{"compound": "AgTaWO₆", "space_group": "#46", "method": "r2SCAN+rVV10", "calculated least direct gap [eV]": 3.00}